Calculated properties

The (110) surface of cubic LaNiBi [F-43m, No. 216] (4.7 Å thick film) was studied in r2SCAN meta-GGA (remark: doubtful: two programs disagree under PBEsol), where its closest atom–atom distance equals 2.372 Å.